Calculated properties

Ti5Se4 (I4/m); DFT-HSE06; DOS within ~0.2 eV of EF 0.542 states/eV per atom
Cr2SrP2 (No. 139), substitutional La on the Sr site (La_{Sr}), 1 in 5; DFT-PBEsol; substitution energy -0.75 eV
AuTa4C2As (No. 187), (11-20)-oriented surface, 4.8 Å film; DFT-r2SCAN; work function 4.12 eV
Sr4SSe3 (P2/c); DFT-r2SCAN; reciprocal of the direction-averaged inverse hole effective mass 0.495 m_e
WMgSe4 (No. 13); DFT-PBEsol; atomic volume 23.1 Å3/atom
Al2Ga3As3Sb2 (No. 8), (010)-oriented surface, 6.2 Å film; r2SCAN+rVV10; ionisation energy 5.19 eV
ReLi2I6 (No. 162); PBEsol+SOC (remark: not the ground state); magnetization M 0.31 μB per atom
AlPd4La (No. 65), substitutional Sc on the La site (Sc_{La}), 1 in 6; DFT-PBEsol; substitution energy 0.94 eV
titanium dioxide-II, substitutional Mn on the Ti site (Mn_{Ti}), 1 in 8; DFT-r2SCAN; substitution energy 4.20 eV
AuZr3Hf3Sb2 (No. 189), (10-10)-oriented surface, 13.3 Å film; DFT-r2SCAN; DOS within ~0.2 eV of EF 0.963 states/eV per atom
Pt5B2 (No. 2), neutral B self-interstitial (B_{i}), 28-atom cell; DFT-HSE06; DOS within ~0.4 eV of EF 0.261 states/eV per atom
Al2NiPtCo2 (No. 99); DFT-r2SCAN; formation enthalpy -0.41 eV atom⁻¹
FeNi6 (R-3), (10-11) surface, 12.3 Å film; r2SCAN+rVV10; work function 4.45 eV
Zr3AlC (Cmcm); WC; DOS within ~0.4 eV of EF 0.718 states/eV per atom
W2Ta5 (No. 166); r2SCAN+rVV10; DOS within ~0.2 eV of EF 0.910 states/eV per atom
SnPtS (No. 29), (100)-oriented surface, 9.2 Å film; MS0; electron affinity 4.52 eV
Cu2Pd5Ti (No. 139); PET-MAD-S 1.6 (machine-learned potential); elastic stiffness constant C44 89.91 GPa; Poisson's ratio (Voigt–Reuss–Hill average) 0.304; isotropic aggregate VP 4.796 km s⁻¹; isotropic aggregate VS 2.546 km s⁻¹; Debye characteristic temperature from elastic data 350.6 K
CdPbBr2I2 (No. 12), neutral Br on the I site (Br_{I}), 36-atom cell; r2SCAN+D3(BJ); mean radial displacement of the defect's first coordination shell (positive outward) -0.048 Å; largest atomic shift in the host crystal 0.143 Å
MgTaPt2 (P4/mmm); MACE-MPA-0 (machine-learned potential); modulus of rigidity (Hill average) 73.84 GPa; VRH-averaged elastic modulus E 190.6 GPa; elastic stiffness constant C11 265.1 GPa; elastic stiffness constant C12 97.82 GPa; elastic stiffness constant C13 117.1 GPa; elastic stiffness constant C33 185.2 GPa
Na2CaZn2O4 (C2/m), Au substituting for Zn, 1 in 6; r2SCAN+D4; net spin magnetic moment per cell 1 μB; maximum site-projected spin moment 0.217 μB
Cu2Ba3Rb2Sb2S10 (No. 2), substitutional Cl on the S site (Cl_{S}) (next to 1 Sb), 1 in 20; vdW-DF2; net spin magnetic moment per cell 1.001 μB; maximum site-projected spin moment 0.241 μB
RbCl (rubidium chloride) (No. 160), substitutional Se on the Cl site (Se_{Cl}) (site 2 of 2), 1 in 14; TASK; net spin magnetic moment per cell 0.994 μB
NiCoMg6O8 (No. 123); DFT-PBEsol (remark: doubtful: the moment doesn't fit the electron count, so bands are partly filled on this k-mesh); DOS within ~0.4 eV of EF 0.359 states/eV per atom; DOS spin polarization near EF -53.10 %; maximum site-projected spin moment 2.376 μB
Cr2W3V3, (010)-oriented slab, about 8 Å thick ({110} on the underlying tetragonal axes), with Nb for the outermost V; DFT-PBEsol; avg. NN distance rNN 2.535 Å; thickness t measured between outermost atomic centres 6.819 Å; first-neighbor distance from a substitutional site to the film's host atoms 2.603 Å
CsRbTe3 (Cmc21); r2SCAN+SOC (remark: doubtful: it includes the strain energy of another functional's geometry); formation enthalpy -0.90 eV atom⁻¹
AlCuAg (No. 11), (010)-oriented surface, 8.8 Å film; DFT-r2SCAN; E_surf 1.07 J/m²
CdHg2Te3 (F222), Ga substituting for Hg, 1 in 10; BEEF-vdW; DOS within ~0.4 eV of EF 0.374 states/eV per atom
In4NiPt2 (No. 166), (10-11)-oriented surface, 10.9 Å film; DFT-r2SCAN; E_surf 0.83 J/m²
MnWO4 (manganese tungstate) (No. 63); DFT-r2SCAN (remark: not the ground state); maximum site-projected spin moment 4.322 μB [measured: MnWO4 (P2/c): ordered moment 4.42 μB (for Mn)]
Ir2Ti3Ge3 (No. 189), neutral Ti on the Ir site (Ti_{Ir}), 24-atom cell; DFT-PBEsol (remark: doubtful: the average over energy may be far from the value at the Fermi level itself, and can even change the other way); DOS within ~0.4 eV of EF 0.695 states/eV per atom
Fe4Pt5Ni4 (I4/m); DFT-PBEsol; isotropic aggregate VS 2.419 km s⁻¹; Debye characteristic temperature from elastic data 346.3 K
AlGa7N6P2 (No. 156), neutral P vacancy (V_{P}) (next to 4 Ga), 48-atom cell, from the pure elements; DFT-r2SCAN; defect formation energy -0.29 eV